isolated slab with 6 metal-atom layers built from bulk P21/c ZrO₂ in the (100) orientation, double-sided NH₃ adsorption, 2 per side per 28 Å² cell / HSE06 on r2SCAN+rVV10 geometries (remark: this method missed its lab check; sensitive to the arrangement of H; the k-mesh can miss a band edge) / ionisation potential from the bulk valence band maximum averaged over the two faces 5.14 eV
t-Hf₀.₅Zr₀.₅O₂ (101) slab in vacuum (P42/nmc, 2 cation layers), indexed using lattice parameters 3.6, 3.6 and 5.2 Å, alternating planes of hafnium and zirconium, uptake of 4 H₂O per 45 Å² cell on each face / r2SCAN+rVV10 (remark: not checked against measurements; sensitive to the arrangement of H; the k-mesh can miss a band edge) / ionization energy averaged over both surfaces 6.02 eV / mean of the top- and bottom-surface EAs 1.04 eV / calculated Eg (counting any surface states) 4.97 eV
a free-standing (110) film of 6 cation layers cut from tetragonal (P42/nmc) HfO2, indexed on a 3.6 × 3.6 × 5.2 Å cell, with 1 HF taken up on each face per 26 Å² cell / HSE06 on r2SCAN+rVV10 geometries (remark: not checked against measurements; it may have no barrier to the lower form; sensitive to the arrangement of H; only metastable; the k-mesh can miss a band edge) / ionization energy averaged over both surfaces 8.52 eV / mean of the top- and bottom-surface EAs 2.76 eV / calculated Eg (counting any surface states) 5.75 eV